DFT results

[PBE] Ga2Se3, (010) film, about 12 Å thick, with S for the outermost Se: electron affinity = 4.2 eV
[PBE] TiNiSi (space group F-43m), (110) surface, 9.9 Å film: electron affinity = 4.1 eV